Calculated properties

Formula	Space group	System	Method	Remark	Work function Φ [eV]
CaZrIr2	P4/mmm	(110) surface, 11.4 Å film	r²SCAN+SOC	-	3.69
SrFe2P2	I4/mmm	(101) surface, 3.6 Å film	r²SCAN	doubtful	4.31